First-principles data

At the SevenNet-l3i5 (machine-learned potential) level, FeNi2MgN in P4/mmm shows a volume of 11.2 Å³ per atom.

At the PET-OMat-S (machine-learned potential) level, Hg6S3Se2Te in P31m shows a shear modulus (Hill average) of 13.89 GPa, a Young's modulus (Hill average) of 37.62 GPa, an elastic constant C11 of 62.21 GPa, an elastic constant C12 of 35.64 GPa, an elastic constant C13 of 29.65 GPa and an elastic constant C33 of 72.64 GPa.

According to AM05+SOC, alpha-SnS in Pnma (-2.25% uniaxial strain along [010], other dimensions held) has a calculated band gap of 0.65 eV. When unstrained SnS (Pnma) is measured, the band gap is 1.09 eV (300 K, indirect).

At the DFT (r2SCAN) level, InGa2PBi2 in P3m1, No. 156 shows an energy of formation of -0.04 eV per atom.

According to hybrid DFT (HSE06), RuAsSe in P2_1/c, No. 14 has a mean distance from the Ru site to its 6 nearest neighbours of 2.453 Å.

At the r2SCAN+D3(BJ)-ATM level, indium gallium aluminum antimonide (In2GaAlSb4) in Amm2, No. 38 shows an energy of formation of -0.21 eV per atom.

According to r2SCAN+rVV10, MgCdZnTeSe2 in Pm has an energy of formation of -0.86 eV per atom.

According to SCAN, Al2In4AsP5 in P3m1, No. 156 has a hole mass (harmonic mean over directions) of 0.234 m_e.